Simulation summary

Within DFT (PBEsol), the (001) surface of Co2Pd3Ni4 (C2/m) (5.5 Å film) is found to have a density of states N(E) averaged over approximately EF ± 0.2 eV of 1.294 states/eV per atom, a spin polarization near EF of -70.23 % and a maximum spin magnetic moment on a single atom of 2.046 Bohr magnetons.
Within HSE06 hybrid DFT, the (110) surface of MgPtCuIn (F-43m) (4.5 Å film) is found to have a density of states N(E) averaged over approximately EF ± 0.2 eV of 0.431 states/eV per atom.
The (110) surface plane of Ti3VFe4 (P4/mmm, no. 123) (thickness t = 8.2 Å) was studied in DFT (PBEsol), where its density of states N(E) averaged over approximately EF ± 0.2 eV equals 0.861 states/eV per atom and its spin polarization near EF equals -5.79 %.
A sheet of VTe5 (Cmcm) (1 layer) was studied in DFT (PBEsol), where its density of states N(E) averaged over approximately EF ± 0.2 eV equals 0.227 states/eV per atom and its maximum spin magnetic moment on a single atom equals 1.173 Bohr magnetons.